Computed values

With r²SCAN, we obtain for interstitial C at the coincidence interface of B20 CoSi(001) with TiN(001) (one solute atom per 0.77 nm², matched at 4:9 surface cells, rotated by 0°, TiN strained by -2.4% and -2.4%) (remark: not checked against measurements; an idealized interface, with no sites tried inside the TiN; r2SCAN probably overstates its magnetism; the host has moments that may be an artifact; the interface was relaxed in a higher electronic state) an energy to move a solute from an interstitial site in bulk CoSi to the TiN fracture surface (negative if bound) of -2.15 eV.